Calculations on gaseous SnH3(OH) (name: trihydrido(hydroxo)tin) with CCSD(T)//ωB97X-D3(BJ) (remark: not checked against measurements; the ion is at best metastable) yield an adiabatic electron affinity EA_ad of -0.10 eV and a VDE of the anion of 1.25 eV.
Calculations on gaseous TiMeF2 (name: difluoro(methyl)titanium) with B2GP-PLYP-D3(BJ)//ωB97X-D3(BJ) (remark: not checked against measurements; a ground state's spin is unsure) yield an adiabatic electron affinity EA_ad of 0.80 eV and a VDE of the anion of 1.13 eV.
Calculations on gaseous TiCl(NMe2) (name: chloro(dimethylamido)titanium) with CCSD(T)//ωB97X-D3(BJ) (remark: not checked against measurements; a ground state's spin is unsure; spin-contaminated) yield an adiabatic electron affinity EA_ad of 0.80 eV and a VDE of the anion of 0.87 eV.
With B2GP-PLYP-D3(BJ)//ωB97X-D3(BJ), we obtain for gaseous S3 (name: trisulfur) an adiabatic electron affinity EA_ad of 2.38 eV.